Simulation summary

## amorphous 2:1:2 indium-gallium-zinc oxide, Zn atom (neighbours O at 1.94, 1.97, 1.98 and 2.00 Å; nearest metal Ga at 3.00 Å; 2.6 Å from the defect) at interstitial H (charge +1; as a hydroxyl; nearest metals Ga at 2.5 Å, Ga at 2.5 Å, Zn at 2.6 Å, In at 2.7 Å and In at 2.7 Å)
LAK ΔSCF on r²SCAN geometries results
remark: not checked against measurements; a learned potential made the glass; includes a lasting rearrangement of the glass; without the cell's charged background, about 0.2 eV higher per unit of positive charge
Zn 2p core-level binding energy shift relative to the Zn average in the defect-free film: -0.12 eV

## gallium zinc oxide (amorphous, 1 Ga per 5 Zn), Zn atom (neighbours O at 1.92, 1.97 and 1.98 Å; H at 1.66 Å; nearest metal Zn at 2.52 Å; 1.66 Å from the defect) at interstitial H (charge -1; as H on metal; nearest metals Zn at 1.7 Å, Zn at 1.7 Å, Ga at 2.9 Å, Zn at 3.2 Å and Zn at 3.2 Å)
LAK ΔSCF on r²SCAN geometries results
remark: not checked against measurements; a learned potential made the glass; usually not the lowest form at this charge; without the cell's charged background, about 0.2 eV higher per unit of positive charge
Zn 2p core-level binding energy shift relative to the Zn average in the defect-free film: -0.37 eV